DFT results

PdCoNi2Ge2 (P-6m2); rVV10; atomic volume: 13.1 A^3/atom
Li2O (Pnma), at 8 GPa; HSE06 hybrid DFT (remark: doubtful: two programs disagree under PBEsol); electron effective mass m*: 0.87 m_0
Ag5Ga3 (C2/m); DFT (PBEsol); atomic volume: 16.4 A^3/atom
LaY2ScP4 (P2/m); DFT (PBEsol); average DOS within approximately ±0.4 eV of the Fermi level: 0.153 states/eV per atom
Hf3S5Te (P3m1), +3.6% biaxial strain in the (0001) plane; BEEF-vdW; atomic volume: 26.9 A^3/atom
CeYNi2Bi2 (P-4m2); PET-OMat-S (machine-learned potential); atomic volume: 23.4 A^3/atom
Fe2PdMn6 (C2/m), -0.8% biaxial strain in the (001) plane; DFT (PBEsol) (remark: not the ground state; doubtful); average DOS within approximately ±0.2 eV of the Fermi level: 1.208 states/eV per atom; spin polarisation near the Fermi level: 1.25 %; largest single-site spin moment (m_max): 1.910 μB; E_strain: 1.806 meV atom⁻¹; ⟨σ_∥⟩ (tension positive): -3.326 GPa
Sn3Pb2Si (P3m1); PET-OMAD-S (machine-learned potential) (remark: without LO-TO splitting); highest optical phonon frequency at Γ: 300 cm^-1
Ga4AlP2As3 (Imm2), -1.2% biaxial strain in the (010) plane; HSE06 hybrid DFT (remark: doubtful); extinction coefficient at 589 nm: 0.008
CsBi4Te6 (C2/m), +1% biaxial strain in the (100) plane; DFT (PBEsol); directionally averaged hole effective mass (harmonic mean): 0.134 m_0; E_strain: 1.497 meV atom⁻¹; ⟨σ_∥⟩ (tension positive): 0.648 GPa
Sc4InC2Pb (P-6m2); PET-OMAD-S (machine-learned potential); bulk modulus: 78 GPa
TlNO2 (P3_121); MACE-MPA-0 (machine-learned potential); atomic volume: 18.0 A^3/atom